Calculated properties

## 3-hexyne adsorbed on bare Ru(0001), molecular adsorption, coverage 0.99 nm⁻²
rev-vdW-DF2 results
minimum C-Ru distance between adsorbate C and surface Ru: 2.11 angstrom